formula; symmetry; case; functional; remark; result; measured
matlockite-type PbFI; -; -; DFT-LDA; -; directionally averaged hole effective mass (harmonic mean) 0.666 mₑ; -
6H-silicon carbide; P63mc; biaxially strained by +0.8% in the (11-20) plane; DFT (PBEsol); -; "strain energy per atom 2.213 meV/atom; mean biaxial stress (tension positive) 4.296 GPa"; -
rock-salt lead selenide; Fm-3m; at 6 GPa; DFT (PBEsol); doubtful; Grüneisen coefficient at a temperature of 300 K 1.487; PbSe (NaCl type, Fm-3m) at ambient pressure: Grüneisen parameter 1.65
Al2PSb; P3m1; at 2 GPa; r2SCAN+D4; -; electron effective mass m* 0.19 mₑ; -